| Crystal | Case | Functional | Remark | Result |
|---|---|---|---|---|
| one neon atom on suspended graphene containing a single carbon vacancy | - | transition-state theory on r2SCAN+rVV10 | not checked against measurements; a lower path may be missing; rough, by a factor of ten or more; no tunnelling | log10 of the permeation rate per pore in s⁻¹ from the gas at 1 bar and 25 °C -107.7; log10(prefactor/s⁻¹) for single-pore barrier crossing from the gas (p = 1 bar, T = 25 °C) 5.5; log10 of the permeation rate per pore in s⁻¹ from the gas at 1 bar and 400 °C -44.4; log10(prefactor/s⁻¹) for single-pore barrier crossing from the gas (p = 1 bar, T = 400 °C) 5.8 |
| one He atom on free-standing graphene with a trivacancy | - | transition-state theory on HSE06-D3(BJ) on r2SCAN+rVV10 geometries | not checked against measurements; assumes that the spin changes freely; rough, by a factor of ten or more; no tunnelling | log10 of the permeation rate per pore in s⁻¹ from the gas at 1 bar and 25 °C -16.8; log10 of the permeation rate per pore in s⁻¹ from the gas at 1 bar and 400 °C -3.7 |
| single chlorine atom on a suspended single-layer 1H-WS2 membrane with one sulfur atom missing from its upper side | - | transition-state theory on RPBE-D3(0) on r2SCAN+rVV10 geometries | not checked against measurements; bonds of the sheet break open; the atom probably desorbs more easily than it passes; rough, by a factor of ten or more; no tunnelling | log10(k / s⁻¹) for passage through the sheet from the landing site on approach from above, 25 °C -115.9; log10(k / s⁻¹) for passage through the sheet from the landing site on approach from above, 400 °C -44.2 |
| one Cl atom on free-standing graphene with a divacancy whose 4 rim atoms each carry one H | - | transition-state theory on rev-vdW-DF2 on r2SCAN+rVV10 geometries | not checked against measurements; the atom probably desorbs more easily than it passes; rough, by a factor of ten or more; no tunnelling | decimal logarithm of the 25 °C crossing rate in s⁻¹ over the through-sheet barrier from the as-landed state -49.2; decimal logarithm of the 400 °C crossing rate in s⁻¹ over the through-sheet barrier from the as-landed state -15.1 |
| one S atom on freestanding h-BN monolayer with a Stone–Thrower–Wales defect | relaxed defect with distinct sides, one designated upper | transition-state theory on RPBE-D3(0) on r2SCAN+rVV10 geometries | not checked against measurements; bonds of the sheet break open; new bonds form within the sheet; leaves out a step that changes one of the sheet's bonds; the atom heals the defect; only between two bound sites, not for getting free; rough, by a factor of ten or more; no tunnelling | log10(k / s⁻¹) for passage through the sheet from the landing site on approach from above, 25 °C -26.7; log10(k / s⁻¹) for passage through the sheet from the landing site on approach from above, 400 °C -4.9 |